First-principles data

Crystal; Symmetry; Functional; Bulk modulus B_0 [GPa]
tetragonal Hf3LiAl2; P4/mmm, #123; vdW-DF3-opt1; 74
monoclinic InGa2Al2Sb5; Cm, #8; PBEsol; 50
orthorhombic Cd4SSe2Te; Pmm2, #25; PBEsol; 51
hexagonal TaNi6Zn; P-6m2, #187; PBEsol; 222